Calculated properties

According to r2SCAN, a Ga–Si defect pair (GaAl–SiAl) in alpha-Al2O3 (charge +1, atom: Ga with 6 O at 1.88 to 2.18 Å, part of the defect) has a Bader charge of Ga (ground state) of 1.98 e.